r2SCAN+rVV10 gives AgGeSb₂ (R-3m, no. 166) a magnetization M of 0.00 μB/atom.

r2SCAN+rVV10 gives FeNi₂Bi (I4/mmm, no. 139) (remark: the magnetic order is undecided) a magnetization M of 1.00 μB/atom.

DFT (r2SCAN) predicts that BaMn₃S₄ (Pa-3, no. 205) has a magnetization M of 0.00 μB/atom.

DFT (r2SCAN) gives VMnH₄ (R-3m, no. 166) a magnetization M of 0.00 μB/atom.